Simulation summary

Calculations on Mg on Al's site next to interstitial H in α-Al2O3 in R-3c (charge -1, spin 1/2, about C3 symmetry, nucleus: O with 3 Al at 1.82 to 1.91 Å and 1 Mg at 1.99 Å, 2.1 Å from the atom with the most spin, mean of 3 alike) with PBEsol on HSE06 geometries (remark: this charge is never the stable one) yield an isotropic part of the ¹⁷O hyperfine tensor of -30.6 MHz, a uniaxial hyperfine constant b of the oxygen-17 nucleus (A∥ = a + 2b) of -8.50 MHz and a Voronoi atomic spin population ρ of 0.049 electrons. Calculations on the (Si_{Ga} + V_{Zn}) complex in InGaZnO4 (IGZO) in #10 (Ga and Zn ordered in rows, charge 0, spin 1/2, about C1 symmetry, nucleus: O with 1 Ga at 1.89 Å and 1 Zn at 1.99 Å, with the most spin) with DD-PBE0 on HSE06 geometries (remark: this charge is never the stable one) yield an isotropic part of the ¹⁷O hyperfine tensor of -47.1 MHz, a uniaxial hyperfine constant b of the oxygen-17 nucleus (A∥ = a + 2b) of -128 MHz, a ¹⁷O quadrupole coupling constant of -13.9 MHz and a Voronoi atomic spin population ρ of 0.856 electrons. Calculations on Hf on Si's site next to interstitial H in α-quartz SiO2 in P3221 (charge 0, spin 1/2, about C1 symmetry, nucleus: O with 1 Si at 1.60 Å and 1 Hf at 1.93 Å, 2.43 Å from the atom with the most spin) with r²SCAN on HSE06 geometries (remark: this charge is never the stable one; in a test radical the isotropic part was over 25% off the all-electron value) yield an isotropic part of the ¹⁷O hyperfine tensor of -11.9 MHz and a uniaxial hyperfine constant b of the oxygen-17 nucleus (A∥ = a + 2b) of -7.63 MHz. Calculations on Ni_{Hf} in monoclinic hafnium dioxide (charge -1, spin 1/2, about C1 symmetry, nucleus: O with 1 Ni at 1.86 Å and 2 Hf at 2.06 to 2.11 Å, 1.86 Å from the atom with the most spin) with PBEsol on HSE06 geometries (remark: the ground state is unsure) yield an isotropic part of the ¹⁷O hyperfine tensor of -5.45 MHz, a uniaxial hyperfine constant b of the oxygen-17 nucleus (A∥ = a + 2b) of 1.26 MHz, a ¹⁷O quadrupole coupling constant of -5.91 MHz and a Voronoi atomic spin population ρ of -0.008 electrons. Calculations on Al on La's site in hexagonal La2O3 in P-3m1 (charge +1, spin 1/2, about Cs symmetry, nucleus: O with 4 La at 2.38 to 2.44 Å, 2.96 Å from the atom with the most spin, mean of 2 alike) with hybrid DFT (HSE06) yield an isotropic part of the ¹⁷O hyperfine tensor of -2.12 MHz, a uniaxial hyperfine constant b of the oxygen-17 nucleus (A∥ = a + 2b) of -3.34 MHz, a ¹⁷O quadrupole coupling constant of -0.57 MHz, a nuclear quadrupole coupling asymmetry η of 0.19, a Voronoi atomic spin population ρ of 0.017 electrons and a PAW-sphere p spin population of the atom of 0.017 electrons.